Computed values

Formula & Symmetry & System & expt. & Theory & Remark & Result \\
\hline
α-Rh2O3(10-14) surface & - & - & - & DFT (r2SCAN) & - & surface energy 1.9 J/m2 \\
SrSm2S2F4(001) surface & P-4m2 & - & - & DFT (r2SCAN) & - & surface energy 0.6 J/m2 \\
YCuO3 & P63/mmc & - & - & DFT (r2SCAN) & - & density 5.45 g/cm³; energy above competing phases 77 meV/atom; cohesive energy 5.54 eV/atom; states at Fermi level 0.15 per eV per atom \\
La3Ir2In2Si2 & P-4m2 & - & - & DFT (PBEsol) & - & density 8.76 g/cm³; states at Fermi level 0.63 per eV per atom \\
Sr2IrI2 & P-3m1 & - & - & rev-vdW-DF2 & the magnetic order is undecided & largest atomic moment 0.97 μB; magnetisation 0.06 T; size of the spin polarisation at Fermi level 100 %; lead of parallel spins over the best other order 0.5 meV per magnetic atom \\
Ba3IrC & Cmcm & - & - & r²SCAN+rVV10 & - & largest atomic moment 0.09 μB; magnetisation 0.06 T; size of the spin polarisation at Fermi level 2 %; lead of parallel spins over the best other order 145 meV per magnetic atom \\
beta-NaN3 & - & - & formation enthalpy 22 kJ/mol (298 K) & the RPA on formation and cohesion (on PBE's orbitals) & - & formation energy by the RPA 0.04 eV per atom; cohesive energy by the RPA 3.82 eV per atom \\
OsPtSi(110) surface & Pnma & - & - & DFT (r2SCAN) & - & surface energy 2.2 J/m2 \\
NbGeSb(001) surface & P4/nmm & - & - & DFT (r2SCAN) & - & work function 5.0 eV \\
bcc Nb & - & - & - & r²SCAN+rVV10 & - & energy of formation 0.0 eV/atom \\
CuAl2Te3Cl(010) surface & Cm & - & - & HSE06, with the vacuum from r²SCAN+rVV10 & - & ionisation energy by HSE06 5.52 eV; electron affinity by HSE06 at the most stable face 3.40 eV \\
Si: silicon with 1 O and 1 H added, and 1 Si removed, in charge state −1, structure 4f18a9 & - & - & - & PBEsol & - & energy from the start -0.98 eV \\
Cu3SnS4 & P-43m & - & - & DFT (r2SCAN) & - & energy of formation -0.4 eV/atom \\
AcPt2Sn2 & C2/m & spin-unpolarized & - & DFT (r2SCAN) & - & volume 24 Å³/atom \\
α-Zn2V2O7 & - & - & - & hybrid DFT (HSE06) & - & calculated least direct gap 4.14 eV \\
SnGeO3 & P21/c & - & - & HSE06+D3 & - & calculated band gap 2.1 eV \\